First-principles data

HSE12 run on orthorhombic C₃GeSi₄(110) surface (Pmc2₁, No. 26), t_film = 8.6 Å (remark: doubtful: it includes the strain energy of another functional's geometry) finished: specific surface energy = 1.64 J m⁻²
HSE06 run on hexagonal titanium gallium nitride Ti₂GaN (P6₃/mmc, No. 194) finished: D(E) averaged from about 0.4 eV below to about 0.4 eV above E_F = 0.308 states/eV per atom
LDA run on rhombohedral thallium manganese tin chloride Tl₂MnSnCl₆(112̄0) surface (R3̄, No. 148), t_film = 11.1 Å (remark: not the ground state) finished: ionisation energy = 5.57 eV
SevenNet-l3i5 (machine-learned potential) run on HgZn7S7Te (Pm), In substituting for Zn (site 7 of 7), 1 in 14 finished: substitution energy = 0.64 eV
HISS run on hexagonal BiC₂SnY₄(112̄0) surface (P6̄m2, No. 187), t_film = 9.0 Å finished: electron work function = 2.59 eV
HSE06 run on trigonal AsTe₂(101̄1) surface (P3̄m1, No. 164), t_film = 15.0 Å finished: electron work function = 4.67 eV
LAK run on Bi₂Sb₂Se₃Te₃, neutral Bi-on-Te antisite defect (3-fold site) in a sheet, 20-atom supercell (remark: doubtful) finished: ionisation energy = 4.94 eV
WC run on tetragonal PtAu₃ intermetallic (P4/mmm, No. 123), (110) slab, t_film = 8.1 Å (remark: doubtful: it includes the strain energy of another functional's geometry) finished: specific surface energy = 1.43 J m⁻²
r²SCAN+rVV10 run on rhombohedral zirconium titanium sulfide Zr₃TiS₈ (R3̄m, No. 166), two-dimensional crystal, thickness of 3 layers finished: ionisation energy = 6.61 eV
PBEsol run on TaPd (P4/nmm), Sc substituting for Ta, 1 in 16 finished: D(E) averaged from about 0.4 eV below to about 0.4 eV above E_F = 0.515 states/eV per atom
HSE06 run on YRu2Zn2C (P4/mmm), neutral Y vacancy, 24-atom cell, from the pure elements (remark: doubtful: it includes the strain energy of another functional's geometry) finished: formation energy E_f = 4.27 eV
PBEsol run on Sn2SiGe2 (C2/m), (110) surface, 9.7 Å film finished: electron work function = 4.27 eV